First-principles data

Q: What does r²SCAN+rVV10 give for one Ti atom on free-standing monolayer h-BN with a six-atom hole (one ring) (remark: this method missed its lab check)?
A: The adsorption energy at the most stable site, relative to the isolated atom (positive = bound) is 6.62 eV, the relative energy of the deepest site (zero: Ti atom in its bulk) is -1.75 eV and the energy of the most strongly bound site measured from the adatom state on the pristine sheet is -5.79 eV.

Task: estimate the r²SCAN+rVV10 result for one platinum adatom on unsupported graphene with a 555–777 reconstructed divacancy (remark: this method missed its lab check).
Answer: adsorption energy at the most stable site, relative to the isolated atom (positive = bound) 2.71 eV, energy at the top of the pass-through barrier, relative to the atom far from the sheet 0.16 eV, relative energy of the deepest site (zero: Pt atom in its bulk) 3.40 eV, transition-state energy for passing through the sheet, relative to bulk Pt 6.27 eV, energy of the most strongly bound site measured from the adatom state on the pristine sheet -0.96 eV and E_TS for penetration vs. adatom on the pristine sheet 1.91 eV

Task: estimate the r²SCAN+rVV10 result for one Zr atom on free-standing graphene with a six-atom hole (one ring) (remark: this method missed its lab check).
Answer: adsorption energy at the most stable site, relative to the isolated atom (positive = bound) 9.99 eV, relative energy of the deepest site (zero: Zr atom in its bulk) -4.04 eV and energy of the most strongly bound site measured from the adatom state on the pristine sheet -8.13 eV

Q: What does RPBE on rescaled r²SCAN geometries give for the W-N pair (W on Cu's site and interstitial N) in Cu (space group Fm-3m) (108-site supercell, 1.86 Å apart, sharing 4 host neighbours, N beside 5 Cu) (remark: not checked against measurements)?
A: The binding energy of the complex (positive if association is favoured) is 1.413 eV.

Q: What does RPBE on r²SCAN+rVV10 geometries give for one Co atom on free-standing graphene with a six-atom hole (one ring) whose 6 rim atoms are replaced by N (remark: the same calculation in r2SCAN+rVV10 missed its lab check)?
A: The adsorption energy at the most stable site, relative to the isolated atom (positive = bound) is 3.65 eV and the energy of the most strongly bound site measured from the adatom state on the pristine sheet is -3.51 eV.

Q: What does r²SCAN+rVV10 give for isolated Hf atom on defective free-standing ML 1H-WSe2 (one V_Se, upper Se sublayer) (remark: this method missed its lab check)?
A: The adsorption energy at the most stable site, relative to the isolated atom (positive = bound) is 6.54 eV, the energy at the top of the pass-through barrier, relative to the atom far from the sheet is -1.99 eV, the relative energy of the deepest site (zero: Hf atom in its bulk) is 0.15 eV, the transition-state energy for passing through the sheet, relative to bulk Hf is 4.69 eV, the energy of the most strongly bound site measured from the adatom state on the pristine sheet is -4.76 eV and the E_TS for penetration vs. adatom on the pristine sheet is -0.22 eV.

Task: estimate the rev-vdW-DF2 on r²SCAN+rVV10 geometries result for one copper atom on free-standing monolayer 1H-WSe2 with oxygen in place of one selenium of the upper face (remark: the same calculation in r2SCAN+rVV10 missed its lab check).
Answer: adsorption energy at the most stable site, relative to the isolated atom (positive = bound) 1.00 eV, energy at the top of the pass-through barrier, relative to the atom far from the sheet 1.64 eV, energy of the most strongly bound site measured from the adatom state on the pristine sheet -0.01 eV and E_TS for penetration vs. adatom on the pristine sheet 2.62 eV

Q: What does RPBE on r²SCAN+rVV10 geometries give for Re adatom on free-standing graphene with a tetravacancy (one C and its three nearest neighbours removed) (remark: the same calculation in r2SCAN+rVV10 missed its lab check; a second code binds it more weakly)?
A: The adsorption energy at the most stable site, relative to the isolated atom (positive = bound) is 4.76 eV.

Task: estimate the HSE06+rVV10 on r²SCAN+rVV10 geometries result for one Co atom on free-standing pristine monolayer 1T-PtSe2 (remark: the same calculation in r2SCAN+rVV10 missed its lab check).
Answer: adsorption energy at the most stable site, relative to the isolated atom (positive = bound) 1.86 eV and energy at the top of the pass-through barrier, relative to the atom far from the sheet -0.77 eV

Task: estimate the RPBE on rescaled r²SCAN geometries result for the Ti_Mo + C_i defect complex in cubic Mo (space group No. 229) (supercell of 108 sites, pair distance 1.93 Å, 4 shared host neighbours, C with 5 neighbouring Mo) (remark: not checked against measurements; the interaction reaches far, so further shells and periodic images may matter).
Answer: binding energy of the complex (positive if association is favoured) 0.222 eV

Q: What does RPBE on r²SCAN+rVV10 geometries give for one Zn atom on a free-standing h-BN sheet, one layer thick, with a 21.8° grain boundary built from 5-7 dislocation cores with B-B bonds (remark: the same calculation in r2SCAN+rVV10 missed its lab check)?
A: The adsorption energy at the most stable site, relative to the isolated atom (positive = bound) is -0.10 eV, the energy at the top of the pass-through barrier, relative to the atom far from the sheet is 5.13 eV, the energy of the most strongly bound site measured from the adatom state on the pristine sheet is 0.00 eV and the E_TS for penetration vs. adatom on the pristine sheet is 5.03 eV.

Q: What does PBEsol on rescaled r²SCAN geometries give for the Cu-Ti pair (Cu on Al's site and Ti on Al's site) in Al (space group Fm-3m) (108-site supercell, 4.03 Å apart, on lattice sites 3.99 Å apart, sharing 4 host neighbours) (remark: the same calculation in r2SCAN missed its lab check on indium's pairs in Cu and Ag; takes r2SCAN's k-mesh correction, which is too large for this functional; may not be converged with the k-mesh)?
A: The binding energy of the complex (positive if association is favoured) is 0.042 eV.